Simulation summary

With rev-vdW-DF2, we obtain for the overall reaction WO2Cl2(g) + 3SiH4(g) = W(s) + SiCl2(g) + 2SiO(g) + 6H2(g) (remark: this method missed its lab check, putting depositions too far uphill) a reaction energy from total electronic energies of 3.20 eV, a reaction Gibbs energy at 200 °C with all gaseous species at partial pressures of 1 bar of -0.06 eV, a reaction Gibbs energy at 300 °C with all gaseous species at partial pressures of 1 bar of -0.68 eV and a reaction Gibbs energy at 400 °C with all gaseous species at partial pressures of 1 bar of -1.31 eV.